Computed values

r²SCAN+U+rVV10 run on Cl6CuMnTl (C2) finished: electron effective mass = 3.10 mₑ
r²SCAN run on As3MnS6Tl (P31c) finished: electron effective mass = 1.40 mₑ
HSE06 + spin-orbit coupling run on SZn (P3m1) finished: electron effective mass = 0.22 mₑ; vs measured: SZn (phase not stated): electron mass 0.28 m_e (300 K)
r²SCAN+rVV10 run on Ba2Cl2Se (P-3m1) finished: electron effective mass = 0.66 mₑ
r²SCAN+U run on Mo6O24Zn7 (P-1) finished: electron effective mass = 8.00 mₑ
r²SCAN+rVV10 run on Ba2H2O (Ibam) finished: electron effective mass = 0.64 mₑ
r²SCAN+rVV10 run on CaInP (Pnma) finished: electron effective mass = 0.92 mₑ
r²SCAN run on KNaO4Ru (P21/m) finished: electron effective mass = 26.00 mₑ
r²SCAN+rVV10 run on C9H10N4S2 (P-1) finished: electron effective mass = 3.50 mₑ
r²SCAN+rVV10 run on DyK3Pm2Te6 (C2/m) finished: electron effective mass = 0.48 mₑ
r²SCAN run on Ra3SrBi2O9 (P-3m1) finished: electron effective mass = 0.24 mₑ
r²SCAN run on H4K3Na (Cmmm) finished: electron effective mass = 0.53 mₑ
r²SCAN+U run on CrGdO6Se (P-31c) finished: electron effective mass = 2.00 mₑ
r²SCAN+rVV10 run on C14H13BClF2N3O (P-1) finished: electron effective mass = 3.40 mₑ
r²SCAN run on HoO2SeSm (P21/m) finished: electron effective mass = 0.70 mₑ
r²SCAN+rVV10 run on EuMg2Sb2 (P-3m1) finished: electron effective mass = 0.30 mₑ